DFT (PBEsol) gives Zr6Al2CO in C2/m (+2.4% biaxial strain in the (001) plane) a distance from carbon to the furthest atom in its first coordination sphere of 2.310 angstrom and a perpendicular strain ε_⊥ along the (001) normal of -1.589 %.
DFT (PBEsol) gives Si3C2Ge in Cmc2_1 (at 4 GPa) a distance from carbon to the furthest atom in its first coordination sphere of 1.931 angstrom and a volumetric strain of -2.796 %.